Computed values

Calculations on a Ga atom (with a share of the trapped electrons; neighbours O at 1.82, 1.87 and 1.94 Å; nearest metal In at 2.57 Å; 2.69 Å from the defect) at an O vacancy holding one H (charge -1; as H on metal; the missing O was bonded to 1 In, 1 Ga and 2 Zn; nearest metals Zn at 1.9 Å, Zn at 2.1 Å, In at 2.7 Å, Ga at 2.7 Å and Zn at 3.1 Å) in amorphous InGaZnO4 (a-InGaZnO4) with HSE06 ΔSCF on r²SCAN geometries (remark: not checked against measurements; a learned potential made the glass; metals trap two of the electrons, and in HSE06 such forms are almost never as stable as charge +1; without the cell's charged background, about 0.2 eV higher per unit of positive charge) yield a core-level Ga 2p binding-energy shift (relative to its element's mean in the defect-free film) of -0.70 eV.

With LAK ΔSCF on r²SCAN geometries, we obtain for a Ga atom (neighbours O at 1.81, 1.82 and 1.84 Å; H at 1.69 Å; nearest metal Ga at 2.99 Å; 1.69 Å from the defect) at an O vacancy holding one H (charge +1; as H on metal; the missing O was bonded to 3 Ga; nearest metals Ga at 1.7 Å, Ga at 1.9 Å, Ga at 2.0 Å, Zn at 3.5 Å and Zn at 3.5 Å) in non-crystalline In–Ga–Zn oxide with [In]:[Ga]:[Zn] = 1:3:2 (remark: not checked against measurements; a learned potential made the glass; without the cell's charged background, about 0.2 eV higher per unit of positive charge) a core-level Ga 2p binding-energy shift (relative to its element's mean in the defect-free film) of 0.21 eV.

With r²SCAN ΔSCF, we obtain for a Ga atom (neighbours O at 1.84, 1.92, 1.97 and 2.02 Å; H at 1.71 Å; nearest metal Ga at 2.87 Å; 1.7 Å from the defect) at an O vacancy holding one H (charge +1; as H on metal; the missing O was bonded to 3 Ga; nearest metals Ga at 1.7 Å, Ga at 1.9 Å, Ga at 2.5 Å, Ga at 3.1 Å and Ga at 3.5 Å) in amorphous Ga2O3 (remark: not checked against measurements; a learned potential made the glass; without the cell's charged background, about 0.2 eV higher per unit of positive charge) a core-level Ga 2p binding-energy shift (relative to its element's mean in the defect-free film) of 0.53 eV.

With r²SCAN ΔSCF on HSE06 geometries, we obtain for a Ga atom (bonded to 3 N at 1.97 to 2.01 Å; 1.9 Å from the defect's centre; 5.9 Å into the Al0.25Ga0.75N from the interface at the Ga face (0001) of Al0.25Ga0.75N) at an N vacancy (charge 0; spin moment 1 μB; 6.1 Å into the Al0.25Ga0.75N from the interface at the N face (000-1) of Al0.25Ga0.75N) in a stack of Al2O3 on Al0.25Ga0.75N(0001) (remark: atoms' shifts narrowly missed their lab check; one small model of the interface; the glass has partly ordered; the mean of any spin-split line) a core-level Ga 2p binding-energy shift (relative to the mean line inside the Al0.25Ga0.75N without the defect) of -0.42 eV.

Calculations on a Ga atom (bonded to 1 H at 1.54 Å and 3 O at 1.81 to 1.87 Å; bonded to the added H; 2.8 Å into the amorphous SiO2 from the interface at the N face (000-1) of GaN) at interstitial H (charge -1; 4.0 Å into the amorphous SiO2 from the interface at the N face (000-1) of GaN) in a stack of SiO2 on polar GaN surfaces with HSE06 ΔSCF (remark: atoms' shifts narrowly missed their lab check; one small model of the interface; atoms move off their sites) yield a core-level Ga 2p binding-energy shift (relative to the same atom without the defect) of -1.06 eV.

With HSE06 ΔSCF on r²SCAN geometries, we obtain for a Ga atom (with a share of the trapped electrons; neighbours O at 1.86, 1.89 and 1.90 Å; nearest metal Ga at 2.51 Å; 1.67 Å from the defect) at an O vacancy (charge 0; the missing O was bonded to 1 In, 2 Ga and 1 Zn; nearest metals Ga at 1.7 Å, Ga at 1.7 Å, Zn at 1.8 Å, In at 2.7 Å and Ga at 3.2 Å) in non-crystalline In–Ga–Zn oxide with [In]:[Ga]:[Zn] = 1:3:6 (remark: not checked against measurements; a learned potential made the glass) a core-level Ga 2p binding-energy shift (relative to its element's mean in the defect-free film) of 0.12 eV.

Calculations on a Ga atom (neighbours O at 1.79, 1.84 and 1.85 Å; H at 1.60 Å; nearest metal Ga at 2.83 Å; 1.6 Å from the defect) at interstitial H (charge -1; as H on metal; nearest metals Ga at 1.6 Å, Zn at 1.8 Å, Ga at 2.9 Å, Ga at 3.2 Å and Zn at 3.2 Å) in amorphous Ga-Zn oxide (Ga:Zn = 2:1) with HSE06 ΔSCF on r²SCAN geometries (remark: not checked against measurements; a learned potential made the glass; usually not the lowest form at this charge; includes a lasting rearrangement of the glass; without the cell's charged background, about 0.2 eV higher per unit of positive charge) yield a core-level Ga 2p binding-energy shift (relative to its element's mean in the defect-free film) of 0.18 eV.

Calculations on a Ga atom (neighbours O at 1.84, 1.85, 1.88 and 1.90 Å; nearest metal Zn at 2.89 Å; 3.3 Å from the defect) at an O vacancy (charge +2; the missing O was bonded to 2 In, 1 Ga and 1 Zn; nearest metals Zn at 1.9 Å, Ga at 2.0 Å, In at 2.4 Å, In at 2.6 Å and Ga at 3.3 Å) in amorphous In-Ga-Zn oxide (In:Ga:Zn = 2:1:2) with HSE06 ΔSCF on r²SCAN geometries (remark: not checked against measurements; a learned potential made the glass; without the cell's charged background, about 0.2 eV higher per unit of positive charge) yield a core-level Ga 2p binding-energy shift (relative to its element's mean in the defect-free film) of 0.39 eV.